Calculated properties

Q: What does DD-PBE0 give for Cs2NaLiS2 (space group P-4m2, no. 115)?
A: The calculated bandgap energy is 4.31 eV.

Task: estimate the HSE06+D3(BJ) result for Hf2TiTe6 (space group P-3m1, no. 164).
Answer: calculated bandgap energy 0.00 eV

Q: What does PBEsol give for TiCrC2 (space group R3m)?
A: The calculated bandgap energy is 0.00 eV.

Q: What does LDA (VWN) give for ZrPS (space group P4/nmm, no. 129)?
A: The calculated bandgap energy is 0.00 eV.

Task: estimate the RS-DDH result for rock-salt BaTe (space group Fm-3m).
Answer: calculated bandgap energy 2.56 eV

Q: What does LDA give for Ag2CdGeSe3S (space group Cm, no. 8)?
A: The calculated bandgap energy is 0.00 eV.

Q: What does rev-vdW-DF2 give for cubic KTaO3 (+2% [111] uniaxial strain, lateral dimensions fixed)?
A: The calculated bandgap energy is 2.07 eV.
As measured, KTaO3 (Pm-3m) has a band gap of 3.5 eV (n-type).

Task: estimate the GW (G₀W₀@r²SCAN) result for K5Li3O4 (space group P-43m, no. 215).
Answer: calculated bandgap energy 3.62 eV

Q: What does r²SCAN give for MnPt7 (space group Fm-3m, no. 225) (remark: not the ground state)?
A: The calculated bandgap energy is 0.00 eV.

Q: What does DSH give for AlNbO4 (space group F-43m, no. 216)?
A: The calculated bandgap energy is 9.41 eV.

Q: What does HSE06 give for V2TaSn (space group Cmcm, no. 63) (-2.25% (001) biaxial strain)?
A: The calculated bandgap energy is 0.00 eV.

Task: estimate the PBE0 result for Li3AgSr4As4 (space group I-42m, no. 121).
Answer: calculated bandgap energy 1.85 eV

Q: What does LDA give for Co2NiSi3 (space group C2/m)?
A: The calculated bandgap energy is 0.00 eV.

Q: What does HSE06+D3(BJ) give for tetradymite-type Bi2Te2Se (space group R-3m) (+1.5% uniaxial strain along [1-100])?
A: The calculated bandgap energy is 0.32 eV.
In experiments on Bi2Te2Se (R-3m), the band gap is 0.3 eV (n-type).

Q: What does HSE06 give for Fr4Br3I (space group Cmmm)?
A: The calculated bandgap energy is 4.60 eV.

Task: estimate the HSE06 result for cassiterite (SnO2).
Answer: calculated bandgap energy 2.79 eV
Measurements on it find a band gap of 3.7 eV (rutile, 0 K).

Q: What does TPSSh give for TiSnO4 (space group I4_1md, no. 109)?
A: The calculated bandgap energy is 2.82 eV.

Task: estimate the HSE12s result for Ti3Pd5 (space group P4/mmm) (+0.8% biaxial strain in the (110) plane).
Answer: calculated bandgap energy 0.00 eV

Task: estimate the HISS result for Zr2TaNbGe2 (space group Immm, no. 71) (+3% (001) biaxial strain).
Answer: calculated bandgap energy 0.00 eV

Task: estimate the r²SCAN result for Nb2V2C3 (space group R3m, no. 160).
Answer: calculated bandgap energy 0.00 eV

Q: What does PBEsol give for β-TaNO?
A: The calculated bandgap energy is 1.86 eV.
As measured, TaNO (P21/c) has a band gap of 2.5 eV (approximate value).

Q: What does HSE12 give for ZnLi3 (space group I4/mmm, no. 139) (in the ZnAl3 lattice)?
A: The calculated bandgap energy is 0.00 eV.

Task: estimate the HSE06 result for Li2LaO6I (space group R-3, no. 148) (pressure: 8 GPa).
Answer: calculated bandgap energy 5.15 eV

Q: What does SCAN give for ScPtAg (space group I4mm, no. 107)?
A: The calculated bandgap energy is 0.00 eV.

Task: estimate the LDA result for CdMg3O4 (space group Cmmm).
Answer: calculated bandgap energy 2.46 eV

Q: What does r²SCAN give for Ni3N (space group P6_322, no. 182)?
A: The calculated bandgap energy is 0.00 eV.

Q: What does LDA give for NbTiMoS6 (space group P3m1, no. 156)?
A: The calculated bandgap energy is 0.00 eV.

Q: What does PBEsol give for RbAuSe (space group Cmcm, no. 63)?
A: The calculated bandgap energy is 1.67 eV.

Task: estimate the HSE06 result for Ti4IrRh3Sb4 (space group P-43m, no. 215).
Answer: calculated bandgap energy 1.48 eV

Task: estimate the revTPSS result for Ti2ZrAl6 (space group P6/mmm).
Answer: calculated bandgap energy 0.00 eV

Task: estimate the LDA result for GaAlNP (space group R3m, no. 160).
Answer: calculated bandgap energy 0.00 eV

Task: estimate the HSE06 result for TiHf2Nb3C3 (space group R3, no. 146).
Answer: calculated bandgap energy 0.00 eV